First-principles data

Formula	Symmetry	Case	Method	Remark	Result
rutile TiO2	P42/mnm	Os on Ti's site, charge +1, spin 3/2, about D2h symmetry, nucleus: Ti with 6 O at 1.89 to 2.01 Å, 3.02 Å from the atom with the most spin, mean of 2 alike	DD-PBE0 on HSE06 geometries	-	Voronoi spin population of the atom 0.010 electrons
an extra Ag atom in amorphous Al2O3	-	charge 0, mean over cells' lowest sites	r2SCAN+rVV10 on r2SCAN geometries	not checked against measurements; a learned potential made the glass; the glass settled further in some cells	solution energy with bulk silver as the reference state 2.54 eV; solution energy relative to a free silver atom -0.64 eV
polar o-Hf0.5Zr0.5O2 with 3.12% of the cations replaced by Zn and 1.56% of the O sites left vacant as compensation	-	lattice-matched to the polar phase's (111) plane under -2% biaxial strain, own minimum-energy orientation, cation disorder from a single Zr16Hf15ZnO63 SQS	r2SCAN+rVV10	-	effective coordination of O atoms 3.4; mean bond length of oxygen atoms 2.121 Å
amorphous In-Ga-Zn oxide (In:Ga:Zn = 3:2:1)	-	O atom (bonded to 1 In and 2 Ga; 3.11 Å from the defect) at an O vacancy (charge 0; the missing O was bonded to 1 In and 2 Ga; nearest metals Ga at 1.5 Å, Ga at 1.7 Å, In at 2.7 Å, Ga at 3.3 Å and Zn at 3.6 Å)	r²SCAN	such values missed their lab check; a learned potential made the glass; the sign means little, as η is near 1	oxygen-17 quadrupolar coupling C_Q 4.48 MHz; quadrupolar asymmetry 0.97